Simulation summary

formula  case  functional  remark  result
amorphous InZnO_x (In/Zn = 1/1)  O atom (bonded to 1 In and 2 Zn; 3.14 Å from the defect) at an O vacancy with one H 3.6 Å away (charge -1; as H on metal; the missing O was bonded to 1 In and 3 Zn; the metals nearest to the vacant site are In at 2.0 Å, Zn at 2.1 Å, In at 2.4 Å, In at 2.6 Å and Zn at 3.1 Å)  DFT-r2SCAN  not checked against measurements; a learned potential made the glass; it may ionize in a larger cell; metals trap two of the electrons, and in HSE06 such forms are almost never as stable as charge +1; without the cell's charged background, about 0.2 eV higher per unit of positive charge; with the core hole its sign may differ  initial-state O 1s binding-energy shift (relative to its element's mean in the defect-free film) 0.23 eV; initial-state O 1s binding-energy shift (relative to the same atom without the defect) 0.26 eV
amorphous In-Zn oxide (In:Zn = 2:1)  O atom (bonded to 2 In and 1 Zn; 3.12 Å from the defect) at two interstitial H from a split H2 (charge 0; as one H on metal and a hydroxyl; the metals nearest to either H are Zn at 1.7 Å, In at 2.1 Å, In at 2.6 Å, In at 2.8 Å and In at 2.9 Å)  DFT-r2SCAN  not checked against measurements; a learned potential made the glass; with the core hole its sign may differ  initial-state O 1s binding-energy shift (relative to its element's mean in the defect-free film) 0.23 eV; initial-state O 1s binding-energy shift (relative to the same atom without the defect) 0.12 eV
amorphous GaZnO_x (Ga/Zn = 2/1)  O atom (bonded to 2 Ga and 1 Zn; 2.86 Å from the defect) at interstitial H (charge +1; as a hydroxyl; nearest metals Zn at 2.4 Å, Ga at 2.4 Å, Ga at 2.6 Å, Zn at 2.6 Å and Ga at 2.8 Å)  DFT-r2SCAN  not checked against measurements; a learned potential made the glass; includes a lasting rearrangement of the glass; without the cell's charged background, about 0.2 eV higher per unit of positive charge; with the core hole its sign may differ  initial-state O 1s binding-energy shift (relative to its element's mean in the defect-free film) 0.06 eV; initial-state O 1s binding-energy shift (relative to the same atom without the defect) -0.27 eV
amorphous Ga-Zn oxide (Ga:Zn = 1:1)  O atom (bonded to 2 Ga and 1 Zn; 3.53 Å from the defect) at interstitial H (charge +1; as a hydroxyl; nearest metals Ga at 2.4 Å, Zn at 2.6 Å, Ga at 3.2 Å, Zn at 3.4 Å and Zn at 3.6 Å)  DFT-r2SCAN  not checked against measurements; a learned potential made the glass; includes a lasting rearrangement of the glass; without the cell's charged background, about 0.2 eV higher per unit of positive charge; with the core hole its sign may differ  initial-state O 1s binding-energy shift (relative to its element's mean in the defect-free film) 0.30 eV; initial-state O 1s binding-energy shift (relative to the same atom without the defect) -0.17 eV
amorphous 10:1:1 indium-gallium-zinc oxide  O atom (bonded to 3 In and 1 Ga; 3.86 Å from the defect) at an O vacancy (charge +2; the missing O was bonded to 2 In and 1 Zn; nearest metals Zn at 1.9 Å, In at 2.2 Å, In at 2.3 Å, In at 3.2 Å and In at 3.5 Å)  DFT-r2SCAN  not checked against measurements; a learned potential made the glass; without the cell's charged background, about 0.2 eV higher per unit of positive charge; with the core hole its sign may differ  initial-state O 1s binding-energy shift (relative to its element's mean in the defect-free film) 1.07 eV; initial-state O 1s binding-energy shift (relative to the same atom without the defect) 0.60 eV
amorphous Ga-Zn oxide (Ga:Zn = 1:5)  O vacancy holding two H (charge +2)  DFT-r2SCAN  not checked against measurements; a learned potential made the glass; without the cell's charged background, about 0.2 eV higher per unit of positive charge; with the core hole its sign may differ; some sites include a lasting rearrangement of the glass  initial-state O 1s binding-energy shift (averaged over the O other than a hydroxyl's within 4 Å of the defect, relative to the same atoms without it, mean over 7 sites) 0.15 eV; initial-state O 1s binding-energy shift (averaged over the O other than a hydroxyl's within 4 Å of the defect, relative to the same atoms without it, lowest of 7 sites) -0.02 eV; initial-state O 1s binding-energy shift (averaged over the O other than a hydroxyl's within 4 Å of the defect, relative to the same atoms without it, highest of 7 sites) 0.23 eV
amorphous InGaO_x (In/Ga = 1/5)  O atom (bonded to 3 Ga; 3.82 Å from the defect) at interstitial H (charge -1; as a hydroxyl; nearest metals Ga at 2.5 Å, Ga at 2.5 Å, Ga at 2.6 Å, Ga at 2.6 Å and Ga at 2.9 Å)  DFT-r2SCAN  not checked against measurements; a learned potential made the glass; metals trap two of the electrons, and in HSE06 such forms are almost never as stable as charge +1; includes a lasting rearrangement of the glass; without the cell's charged background, about 0.2 eV higher per unit of positive charge; with the core hole its sign may differ  initial-state O 1s binding-energy shift (relative to its element's mean in the defect-free film) 0.29 eV; initial-state O 1s binding-energy shift (relative to the same atom without the defect) -0.22 eV
amorphous In-Ga oxide (In:Ga = 3:1)  O atom (bonded to 2 In and 1 Ga; 3.66 Å from the defect) at interstitial H (charge -1; as a hydroxyl; nearest metals Ga at 2.3 Å, In at 2.7 Å, In at 2.8 Å, In at 2.9 Å and In at 3.1 Å)  DFT-r2SCAN  not checked against measurements; a learned potential made the glass; metals trap two of the electrons, and in HSE06 such forms are almost never as stable as charge +1; includes a lasting rearrangement of the glass; without the cell's charged background, about 0.2 eV higher per unit of positive charge; with the core hole its sign may differ  initial-state O 1s binding-energy shift (relative to its element's mean in the defect-free film) -0.07 eV; initial-state O 1s binding-energy shift (relative to the same atom without the defect) -0.34 eV
glassy In2O3  O atom (bonded to 3 In; 2.69 Å from the defect) at interstitial H (charge -1; as a hydroxyl; nearest metals In at 2.6 Å, In at 2.7 Å, In at 2.8 Å, In at 3.5 Å and In at 3.6 Å)  DFT-r2SCAN  not checked against measurements; a learned potential made the glass; the structure isn't a minimum in HSE06; it may ionize in a larger cell; metals trap two of the electrons, and in HSE06 such forms are almost never as stable as charge +1; includes a lasting rearrangement of the glass; without the cell's charged background, about 0.2 eV higher per unit of positive charge; with the core hole its sign may differ  initial-state O 1s binding-energy shift (relative to its element's mean in the defect-free film) -0.21 eV; initial-state O 1s binding-energy shift (relative to the same atom without the defect) 0.17 eV
amorphous 1:4:1 indium-gallium-zinc oxide  O atom (bonded to 3 Ga; 3.62 Å from the defect) at interstitial H (charge +1; as a hydroxyl; nearest metals Ga at 2.3 Å, Ga at 2.4 Å, Ga at 2.7 Å, Ga at 3.0 Å and Ga at 3.0 Å)  DFT-r2SCAN  not checked against measurements; a learned potential made the glass; without the cell's charged background, about 0.2 eV higher per unit of positive charge; with the core hole its sign may differ  initial-state O 1s binding-energy shift (relative to its element's mean in the defect-free film) 0.53 eV; initial-state O 1s binding-energy shift (relative to the same atom without the defect) -0.11 eV
amorphous GaZnO_x (Ga/Zn = 5/1)  O atom (bonded to 2 Ga; 2.68 Å from the defect) at an O vacancy holding one H (charge +1; as H on metal; the missing O was bonded to 3 Ga; nearest metals Ga at 1.6 Å, Ga at 2.0 Å, Ga at 3.0 Å, Ga at 3.1 Å and Zn at 3.3 Å)  DFT-r2SCAN  not checked against measurements; a learned potential made the glass; includes a lasting rearrangement of the glass; without the cell's charged background, about 0.2 eV higher per unit of positive charge; with the core hole its sign may differ  initial-state O 1s binding-energy shift (relative to its element's mean in the defect-free film) -0.72 eV; initial-state O 1s binding-energy shift (relative to the same atom without the defect) -0.12 eV
amorphous 3:1:2 indium-gallium-zinc oxide  O atom (bonded to 2 In and 2 Zn; 3.37 Å from the defect) at an O vacancy (charge 0; the missing O was bonded to 3 In; nearest metals In at 1.9 Å, In at 1.9 Å, In at 2.3 Å, Zn at 3.5 Å and Zn at 3.5 Å)  DFT-r2SCAN  not checked against measurements; a learned potential made the glass; with the core hole its sign may differ  initial-state O 1s binding-energy shift (relative to its element's mean in the defect-free film) 0.28 eV; initial-state O 1s binding-energy shift (relative to the same atom without the defect) -0.07 eV
amorphous InZnO_x (In/Zn = 1/2)  O atom (bonded to 1 In and 3 Zn; 2.94 Å from the defect) at an O vacancy holding one H (charge +1; as H on metal; the missing O was bonded to 1 In and 3 Zn; nearest metals Zn at 1.7 Å, Zn at 2.0 Å, Zn at 2.3 Å, In at 2.8 Å and In at 3.1 Å)  DFT-r2SCAN  not checked against measurements; a learned potential made the glass; includes a lasting rearrangement of the glass; without the cell's charged background, about 0.2 eV higher per unit of positive charge; with the core hole its sign may differ  initial-state O 1s binding-energy shift (relative to its element's mean in the defect-free film) 0.16 eV; initial-state O 1s binding-energy shift (relative to the same atom without the defect) 0.06 eV
amorphous InZnO_x (In/Zn = 1/5)  O atom (bonded to 3 In and 1 Zn; 2.95 Å from the defect) at an O vacancy holding two H (charge +2; as one H on metal and a hydroxyl; the missing O was bonded to 2 In and 2 Zn; nearest metals Zn at 1.8 Å, In at 2.4 Å, In at 2.4 Å, Zn at 2.8 Å and Zn at 3.6 Å)  DFT-r2SCAN  not checked against measurements; a learned potential made the glass; without the cell's charged background, about 0.2 eV higher per unit of positive charge; with the core hole its sign may differ  initial-state O 1s binding-energy shift (relative to its element's mean in the defect-free film) 0.41 eV; initial-state O 1s binding-energy shift (relative to the same atom without the defect) 0.08 eV
amorphous 2:1:3 indium-gallium-zinc oxide  O atom (bonded to 4 Zn; 3.25 Å from the defect) at an O vacancy (charge 0; the missing O was bonded to 1 Ga and 3 Zn; nearest metals Ga at 1.6 Å, Zn at 1.7 Å, Zn at 1.9 Å, Zn at 2.4 Å and Zn at 3.4 Å)  DFT-r2SCAN  not checked against measurements; a learned potential made the glass; with the core hole its sign may differ  initial-state O 1s binding-energy shift (relative to its element's mean in the defect-free film) -0.01 eV; initial-state O 1s binding-energy shift (relative to the same atom without the defect) -0.11 eV
amorphous 4:1:1 indium-gallium-zinc oxide  O atom (neighbours In at 2.01 Å (which has 5 O), In at 2.05 Å (6 O), In at 2.24 Å (5 O); 3.49 Å from the defect) at an O vacancy holding one H (charge -1; as H on metal; the missing O was bonded to 3 In; nearest metals In at 2.0 Å, In at 2.1 Å, In at 2.3 Å, In at 3.1 Å and In at 3.3 Å)  DFT-r2SCAN  not checked against measurements; a learned potential made the glass; metals trap two of the electrons, and in HSE06 such forms are almost never as stable as charge +1; includes a lasting rearrangement of the glass; without the cell's charged background, about 0.2 eV higher per unit of positive charge; with the core hole its sign may differ  initial-state O 1s binding-energy shift (relative to its element's mean in the defect-free film) -0.89 eV; initial-state O 1s binding-energy shift (relative to the same atom without the defect) -0.80 eV
amorphous 1:2:1 indium-gallium-zinc oxide  O atom (bonded to 2 Ga and 1 Zn; 3.13 Å from the defect) at an O vacancy holding two H (charge +2; as one H on metal and a hydroxyl; the missing O was bonded to 2 In, 1 Ga and 1 Zn; nearest metals Zn at 2.0 Å, In at 2.2 Å, In at 2.3 Å, Ga at 2.5 Å and In at 3.4 Å)  DFT-r2SCAN  not checked against measurements; a learned potential made the glass; without the cell's charged background, about 0.2 eV higher per unit of positive charge; with the core hole its sign may differ  initial-state O 1s binding-energy shift (relative to its element's mean in the defect-free film) -0.03 eV; initial-state O 1s binding-energy shift (relative to the same atom without the defect) 0.09 eV
amorphous Ga2O3  O atom (bonded to 3 Ga; 3.40 Å from the defect) at interstitial H (charge -1; as a hydroxyl; nearest metals Ga at 2.4 Å, Ga at 2.5 Å, Ga at 2.7 Å, Ga at 3.3 Å and Ga at 3.3 Å)  DFT-r2SCAN  not checked against measurements; a learned potential made the glass; metals trap two of the electrons; includes a lasting rearrangement of the glass; without the cell's charged background, about 0.2 eV higher per unit of positive charge; with the core hole its sign may differ  initial-state O 1s binding-energy shift (relative to its element's mean in the defect-free film) -0.41 eV; initial-state O 1s binding-energy shift (relative to the same atom without the defect) -0.12 eV
amorphous 1:1:4 indium-gallium-zinc oxide  O atom (bonded to 1 In, 1 Ga and 2 Zn; 3.47 Å from the defect) at an O vacancy with one H 4.2 Å away (charge -1; as H on metal; the missing O was bonded to 4 Zn; the metals nearest to the vacant site are Zn at 1.5 Å, Zn at 1.7 Å, In at 2.1 Å, Zn at 2.7 Å and Zn at 3.3 Å)  DFT-r2SCAN  not checked against measurements; a learned potential made the glass; it may ionize in a larger cell; metals trap two of the electrons, and in HSE06 such forms are almost never as stable as charge +1; without the cell's charged background, about 0.2 eV higher per unit of positive charge; with the core hole its sign may differ  initial-state O 1s binding-energy shift (relative to its element's mean in the defect-free film) 0.05 eV; initial-state O 1s binding-energy shift (relative to the same atom without the defect) -0.06 eV
amorphous In-Ga-Zn oxide (In:Ga:Zn = 1:3:6)  O atom (bonded to 1 In, 1 Ga and 2 Zn; 2.98 Å from the defect) at an O vacancy with one H 2.5 Å away (charge -1; as H on metal; the missing O was bonded to 1 Ga and 2 Zn; the metals nearest to the vacant site are Zn at 1.3 Å, Ga at 1.7 Å, Ga at 2.8 Å, Zn at 2.9 Å and Zn at 3.4 Å)  DFT-r2SCAN  not checked against measurements; a learned potential made the glass; metals trap two of the electrons, and in HSE06 such forms are almost never as stable as charge +1; without the cell's charged background, about 0.2 eV higher per unit of positive charge; with the core hole its sign may differ  initial-state O 1s binding-energy shift (relative to its element's mean in the defect-free film) 0.14 eV; initial-state O 1s binding-energy shift (relative to the same atom without the defect) 0.03 eV
amorphous InGaO_x (In/Ga = 2/1)  O atom (bonded to 2 In and 2 Ga; 3.51 Å from the defect) at an O vacancy holding two H (charge +2; as one H on metal and a hydroxyl; the missing O was bonded to 1 In and 2 Ga; nearest metals Ga at 1.8 Å, Ga at 2.0 Å, In at 2.6 Å, In at 3.3 Å and In at 3.3 Å)  DFT-r2SCAN  not checked against measurements; a learned potential made the glass; includes a lasting rearrangement of the glass; without the cell's charged background, about 0.2 eV higher per unit of positive charge; with the core hole its sign may differ  initial-state O 1s binding-energy shift (relative to its element's mean in the defect-free film) 0.34 eV; initial-state O 1s binding-energy shift (relative to the same atom without the defect) 0.21 eV
amorphous 5:1:6 indium-gallium-zinc oxide  O atom (bonded to 4 In; 2.54 Å from the defect) at an O vacancy holding two H (charge +2; as one H on metal and a hydroxyl; the missing O was bonded to 1 In and 2 Zn; nearest metals Zn at 1.9 Å, Zn at 2.0 Å, In at 2.2 Å, Zn at 2.7 Å and Zn at 3.1 Å)  DFT-r2SCAN  not checked against measurements; a learned potential made the glass; without the cell's charged background, about 0.2 eV higher per unit of positive charge; with the core hole its sign may differ  initial-state O 1s binding-energy shift (relative to its element's mean in the defect-free film) 0.12 eV; initial-state O 1s binding-energy shift (relative to the same atom without the defect) 0.08 eV
amorphous InGaO_x (In/Ga = 1/2)  O atom (bonded to 1 In and 2 Ga; 2.98 Å from the defect) at an O vacancy (charge +2; the missing O was bonded to 2 In and 1 Ga; nearest metals Ga at 2.1 Å, In at 2.2 Å, In at 2.4 Å, Ga at 2.9 Å and Ga at 3.4 Å)  DFT-r2SCAN  not checked against measurements; a learned potential made the glass; without the cell's charged background, about 0.2 eV higher per unit of positive charge; with the core hole its sign may differ  initial-state O 1s binding-energy shift (relative to its element's mean in the defect-free film) 0.29 eV; initial-state O 1s binding-energy shift (relative to the same atom without the defect) 0.13 eV
amorphous 1:3:2 indium-gallium-zinc oxide  O atom (neighbours Ga at 1.86 Å (which has 4 O), Ga at 1.92 Å (4 O), In at 2.12 Å (5 O); 2.67 Å from the defect) at an O vacancy holding one H (charge +1; as H on metal; the missing O was bonded to 2 In, 1 Ga and 1 Zn; nearest metals In at 2.0 Å, Zn at 2.1 Å, In at 2.4 Å, Ga at 3.0 Å and Ga at 3.3 Å)  DFT-r2SCAN  not checked against measurements; a learned potential made the glass; without the cell's charged background, about 0.2 eV higher per unit of positive charge; with the core hole its sign may differ  initial-state O 1s binding-energy shift (relative to its element's mean in the defect-free film) 0.79 eV; initial-state O 1s binding-energy shift (relative to the same atom without the defect) 0.58 eV
amorphous InZnO_x (In/Zn = 1/3)  O atom (bonded to 2 In and 2 Zn; 3.60 Å from the defect) at an O vacancy with one H 2.1 Å away (charge -1; as H on metal; the missing O was bonded to 2 In and 2 Zn; the metals nearest to the vacant site are Zn at 1.7 Å, In at 2.0 Å, Zn at 2.3 Å, In at 2.6 Å and Zn at 2.6 Å)  DFT-r2SCAN  not checked against measurements; a learned potential made the glass; it may ionize in a larger cell; metals trap two of the electrons, and in HSE06 such forms are almost never as stable as charge +1; without the cell's charged background, about 0.2 eV higher per unit of positive charge; with the core hole its sign may differ  initial-state O 1s binding-energy shift (relative to its element's mean in the defect-free film) 0.17 eV; initial-state O 1s binding-energy shift (relative to the same atom without the defect) 0.19 eV
amorphous In-Ga-Zn oxide (In:Ga:Zn = 3:2:1)  O atom (bonded to 2 In and 1 Ga; 3.43 Å from the defect) at an O vacancy (charge +2; the missing O was bonded to 1 In and 2 Ga; nearest metals In at 1.9 Å, Ga at 2.2 Å, Ga at 2.7 Å, Ga at 3.4 Å and Ga at 3.5 Å)  DFT-r2SCAN  not checked against measurements; a learned potential made the glass; includes a lasting rearrangement of the glass; without the cell's charged background, about 0.2 eV higher per unit of positive charge; with the core hole its sign may differ  initial-state O 1s binding-energy shift (relative to its element's mean in the defect-free film) 0.10 eV; initial-state O 1s binding-energy shift (relative to the same atom without the defect) 0.05 eV
amorphous 2:1:2 indium-gallium-zinc oxide  O atom (bonded to 1 Ga and 3 Zn; 3.36 Å from the defect) at an O vacancy (charge 0; the missing O was bonded to 1 In, 1 Ga and 1 Zn; nearest metals Ga at 1.6 Å, In at 1.6 Å, Zn at 2.0 Å, In at 3.3 Å and Zn at 3.4 Å)  DFT-r2SCAN  not checked against measurements; a learned potential made the glass; with the core hole its sign may differ  initial-state O 1s binding-energy shift (relative to its element's mean in the defect-free film) 0.70 eV; initial-state O 1s binding-energy shift (relative to the same atom without the defect) 0.18 eV
amorphous 2:1:1 indium-gallium-zinc oxide  O atom (bonded to 1 In, 1 Ga and 1 Zn; to 1 In, 1 Ga and 2 Zn without the defect; 2.92 Å from the defect) at an O vacancy (charge +2; the missing O was bonded to 1 In, 2 Ga and 1 Zn; nearest metals Ga at 2.1 Å, Ga at 2.3 Å, In at 2.7 Å, Ga at 3.0 Å and Zn at 3.0 Å)  DFT-r2SCAN  not checked against measurements; a learned potential made the glass; includes a lasting rearrangement of the glass; without the cell's charged background, about 0.2 eV higher per unit of positive charge; with the core hole its sign may differ  initial-state O 1s binding-energy shift (relative to its element's mean in the defect-free film) 0.35 eV; initial-state O 1s binding-energy shift (relative to the same atom without the defect) 0.05 eV
amorphous InZnO_x (In/Zn = 5/1)  O atom (bonded to 4 In; 2.45 Å from the defect) at an O vacancy (charge +2; the missing O was bonded to 3 In and 1 Zn; nearest metals In at 2.2 Å, In at 2.3 Å, Zn at 2.7 Å, In at 2.7 Å and In at 3.4 Å)  DFT-r2SCAN  not checked against measurements; a learned potential made the glass; without the cell's charged background, about 0.2 eV higher per unit of positive charge; with the core hole its sign may differ  initial-state O 1s binding-energy shift (relative to its element's mean in the defect-free film) 0.02 eV; initial-state O 1s binding-energy shift (relative to the same atom without the defect) 0.24 eV
amorphous 3:1:1 indium-gallium-zinc oxide  O atom (bonded to 2 In and 1 Zn; 3.11 Å from the defect) at an O vacancy holding one H (charge -1; as H on metal; the missing O was bonded to 2 In and 1 Ga; nearest metals In at 2.0 Å, Ga at 2.2 Å, In at 2.3 Å, In at 3.4 Å and Ga at 3.6 Å)  DFT-r2SCAN  not checked against measurements; a learned potential made the glass; metals trap two of the electrons, and in HSE06 such forms are almost never as stable as charge +1; without the cell's charged background, about 0.2 eV higher per unit of positive charge; with the core hole its sign may differ  initial-state O 1s binding-energy shift (relative to its element's mean in the defect-free film) -0.57 eV; initial-state O 1s binding-energy shift (relative to the same atom without the defect) -0.23 eV